Simulation summary

r²SCAN predicts that a C substitutional on Si adjacent to a Li interstitial defect in α-quartz SiO2 (defect charge 0, C1 point symmetry) has a mean distance from C to 2 O neighbours (for the defect's C) of 1.346 Å and a net spin moment of 1 μB.
PBEsol on r²SCAN+rVV10 geometries gives an isolated TiO2(112) slab of 6 cation layers cleaved from bulk anatase (I41/amd) (O → NH substitution, 1 per 29 Å² on each side) (remark: not checked against measurements; these methods wrongly put other TiO2 phases below rutile) an energy relative to the bulk rutile (P42/mnm) phase and free NH3 and H2O at 0 K of 375.9 meV per cation and an energy of the crystal that it was cut from relative to the bulk rutile (P42/mnm) phase of -63.4 meV per cation.